First-principles data

DFT-PBEsol predicts that orthorhombic CaCu₃Ga₂ (space group Cmmm, orthorhombic) has a mass per unit volume of 6.59 g/cm^3 and an electronic density of states at the Fermi level N(E_F) of 0.40 per eV per atom.

DFT-r2SCAN predicts that tetragonal CuAl₄As₃Se₂ (space group I4̄m2, tetragonal) has a mass per unit volume of 4.11 g/cm^3, a ΔE vs. competing phases of 8 meV per atom and an E_coh of 3.86 eV/atom.

r2SCAN+rVV10 predicts that triclinic SiB₂O₅ (space group P1, triclinic) has a mass per unit volume of 2.10 g/cm^3 and an E_coh of 6.66 eV/atom.

DFT-r2SCAN gives β-K₂CrO₄ a mass per unit volume of 2.79 g/cm^3, a ΔE vs. competing phases of -171 meV per atom and an E_coh of 4.51 eV/atom. As measured, it has a density of 2.732 g/cm³.

DFT-r2SCAN gives tetragonal MgAgAlSb₂ (space group P4̄m2, tetragonal) a mass per unit volume of 5.13 g/cm^3, a ΔE vs. competing phases of 176 meV per atom, an E_coh of 2.76 eV/atom and an electronic density of states at the Fermi level N(E_F) of 0.17 per eV per atom.

DFT-r2SCAN predicts that rhombohedral Na₂SrPb₂Te₄ (space group R3̄m, rhombohedral) has a mass per unit volume of 5.65 g/cm^3, a ΔE vs. competing phases of 39 meV per atom and an E_coh of 3.09 eV/atom.

r2SCAN+rVV10 gives orthorhombic Pb₂OF₂ (space group Ibam, orthorhombic) a mass per unit volume of 8.45 g/cm^3, a ΔE vs. competing phases of 57 meV per atom and an E_coh of 4.17 eV/atom. When Pb2OF2 (P42/nmc) is measured, the density is 8.16 g/cm³ (single crystal, measured density).

DFT-r2SCAN predicts that monoclinic Th₂Si(P₂O₇)₃ (space group P2₁, monoclinic) has a mass per unit volume of 4.08 g/cm^3, a ΔE vs. competing phases of 27 meV per atom and an E_coh of 6.02 eV/atom.

DFT-r2SCAN predicts that hexagonal RbLiO (space group P6₃/mmc, hexagonal) has a mass per unit volume of 3.92 g/cm^3, a ΔE vs. competing phases of 122 meV per atom and an E_coh of 3.12 eV/atom.

r2SCAN+rVV10 predicts that rhombohedral Cs₃InGe₃Cl₁₂ (space group R3m, rhombohedral) has a mass per unit volume of 3.20 g/cm^3, a ΔE vs. competing phases of 39 meV per atom and an E_coh of 3.27 eV/atom.

DFT-r2SCAN gives CsF3 (space group R-3m) a mass per unit volume of 4.09 g/cm^3, a ΔE vs. competing phases of -31 meV per atom and an E_coh of 2.41 eV/atom.

r2SCAN+rVV10 gives orthorhombic KH₂SI (space group Pmma, orthorhombic) a mass per unit volume of 2.26 g/cm^3 and a ΔE vs. competing phases of 37 meV per atom.

DFT-r2SCAN gives tetragonal LiSrHF₂ (space group P4/mmm, tetragonal) a mass per unit volume of 4.00 g/cm^3, a ΔE vs. competing phases of 43 meV per atom and an E_coh of 4.19 eV/atom.

DFT-PBE predicts that tetragonal Ti₇Ru₄Cu₄ (space group I4/mmm, tetragonal) has a mass per unit volume of 7.67 g/cm^3, a ΔE vs. competing phases of 4 meV per atom, an E_coh of 5.67 eV/atom and an electronic density of states at the Fermi level N(E_F) of 0.44 per eV per atom.

r2SCAN+rVV10 gives tetragonal Ba₃Sc₂H₂O₅ (space group I4/mmm, tetragonal) a mass per unit volume of 5.04 g/cm^3, a ΔE vs. competing phases of -12 meV per atom and an E_coh of 5.69 eV/atom.

DFT-r2SCAN gives cubic HoCu₂In (space group Fm3̄m, cubic) a mass per unit volume of 9.58 g/cm^3, a ΔE vs. competing phases of 31 meV per atom and an electronic density of states at the Fermi level N(E_F) of 0.32 per eV per atom.

r2SCAN+rVV10 gives tetragonal HfOBr (space group P4/nmm, tetragonal) a mass per unit volume of 8.31 g/cm^3 and an E_coh of 5.96 eV/atom.

DFT-r2SCAN predicts that hexagonal Ca₂Ga₂I (space group P6₃/mmc, hexagonal) has a mass per unit volume of 4.23 g/cm^3, a ΔE vs. competing phases of -28 meV per atom, an E_coh of 3.20 eV/atom and an electronic density of states at the Fermi level N(E_F) of 0.23 per eV per atom.

r2SCAN+D4 predicts that orthorhombic ZrCl₄ (space group Fdd2, orthorhombic) has a mass per unit volume of 2.96 g/cm^3 and a ΔE vs. competing phases of 33 meV per atom. In experiments on ZrCl4 (P2/c), the density is 2.8 g/cm³ (specific gravity).

r2SCAN+rVV10 predicts that tetragonal CsRb₃NaH₅ (space group P4/nmm, tetragonal) has a mass per unit volume of 2.79 g/cm^3, a ΔE vs. competing phases of 6 meV per atom and an E_coh of 1.89 eV/atom.

DFT-r2SCAN predicts that CaPtAl (space group Pnma) has a mass per unit volume of 7.29 g/cm^3, a ΔE vs. competing phases of -17 meV per atom, an E_coh of 4.82 eV/atom and an electronic density of states at the Fermi level N(E_F) of 0.42 per eV per atom.

DFT-r2SCAN gives hexagonal Li₂O₂ (space group P6̄m2, hexagonal) a mass per unit volume of 2.33 g/cm^3, a ΔE vs. competing phases of 31 meV per atom and an E_coh of 3.71 eV/atom. Measurements on Li2O2 (P63/mmc) find a density of 2.297 g/cm³.

DFT-r2SCAN predicts that rhombohedral Tl₆TeO₁₂ (space group R3̄, rhombohedral) has a mass per unit volume of 9.91 g/cm^3, a ΔE vs. competing phases of -26 meV per atom and an E_coh of 3.46 eV/atom.

r2SCAN+rVV10 predicts that hexagonal MoTe₂ has a mass per unit volume of 7.57 g/cm^3, a ΔE vs. competing phases of -79 meV per atom and an E_coh of 3.98 eV/atom. As measured, MoTe2 (P63/mmc) has a density of 7.7 g/cm³ (hexagonal, 298 K) and a cohesive energy of 4.05 eV per atom (heats of formation).

DFT-r2SCAN gives monoclinic NaAlTi₃O₈ (space group Cm, monoclinic) a mass per unit volume of 3.82 g/cm^3, a ΔE vs. competing phases of 3 meV per atom and an E_coh of 6.37 eV/atom.

DFT-r2SCAN predicts that Li3IrH2 (space group P-3m1) has a mass per unit volume of 6.35 g/cm^3, a ΔE vs. competing phases of 18 meV per atom and an electronic density of states at the Fermi level N(E_F) of 0.22 per eV per atom.

DFT-r2SCAN predicts that L12 MgAg₃ has a mass per unit volume of 8.27 g/cm^3, a ΔE vs. competing phases of 5 meV per atom, an E_coh of 2.70 eV/atom and an electronic density of states at the Fermi level N(E_F) of 0.28 per eV per atom.

r2SCAN+D4 predicts that monoclinic NbOCl₂ (space group C2, monoclinic) has a mass per unit volume of 3.63 g/cm^3 and a ΔE vs. competing phases of -38 meV per atom.

DFT-r2SCAN predicts that hexagonal Li₂IrPd (space group P6̄m2, hexagonal) has a mass per unit volume of 9.70 g/cm^3, a ΔE vs. competing phases of 28 meV per atom and an E_coh of 3.91 eV/atom.

r2SCAN+D4 gives hexagonal Bi₂S₃ (space group P6₃mc, hexagonal) a mass per unit volume of 6.46 g/cm^3 and a ΔE vs. competing phases of 31 meV per atom. In experiments on Bi2S3 (bismuthinite, Pnma), the density is 6.781 g/cm³ (native mineral, specific gravity).

DFT-r2SCAN gives Ag2ZrTeO6 (space group R-3) a mass per unit volume of 7.16 g/cm^3, a ΔE vs. competing phases of 2 meV per atom and an E_coh of 4.67 eV/atom.

DFT-r2SCAN predicts that MgAlSi (space group P-62m) has a mass per unit volume of 2.50 g/cm^3, a ΔE vs. competing phases of 88 meV per atom, an E_coh of 3.34 eV/atom and an electronic density of states at the Fermi level N(E_F) of 0.40 per eV per atom.